We ran DFT-LDA on YInTeSe(11$\bar{2}$0) in R3m, #160 (6.3 Å thick film) (remark: doubtful: it includes the strain energy of another functional's geometry) and found that its surface energy σ is 0.7 J/m^2. When the (10-10) surface of ZrN in P63/mmc (5.5 Å film) is calculated with MACE-MPA-0 (machine-learned potential), the surface energy σ is 1.6 J/m^2. We ran DFT (PBEsol) on ordered NiP$_{0.5}$As$_{0.5}$(11$\bar{2}$0) in P$\bar{6}$m2, #187 (5.2 Å thick film) and found that its surface energy σ is 1.3 J/m^2. We ran r2SCAN meta-GGA on FePtNi$_2$(110) in Pmmm, #47 (4.2 Å thick film) (remark: doubtful: it includes the strain energy of another functional's geometry) and found that its surface energy σ is 1.8 J/m^2. When ScGaO$_3$(11$\bar{2}$0) in R3c, #161 (5.2 Å thick film) is calculated with SevenNet-0 (machine-learned potential), the surface energy σ is 1.1 J/m^2. We ran DFT (PBE) on ordered NbAs$_{0.5}$P$_{0.5}$(010) in Pc, #7 (4.8 Å thick film) (remark: doubtful: it includes the strain energy of another functional's geometry) and found that its surface energy σ is 1.6 J/m^2. We ran SevenNet-l3i5 (machine-learned potential) on TiSiN$_2$O(010) in Cc, #9 (11.6 Å thick film) and found that its surface energy σ is 1.5 J/m^2. When the (001) surface of HfTiO4 in C2/m (21.6 Å film) is calculated with DFT (PBEsol), the surface energy σ is 1.5 J/m^2.